Crystal, Symmetry, Method, Remark, ΔE vs. P4/nmm order [meV/atom]
L10 PdAu, "P4/mmm, tetragonal", EAM (force field), -, -20.69
tetragonal Ca2TeSe, "P4/mmm, tetragonal", HSE06, doubtful: it includes the strain energy of another functional's geometry, 2.223
SnGeO2, Imma, HSE06, doubtful: it includes the strain energy of another functional's geometry, -10.43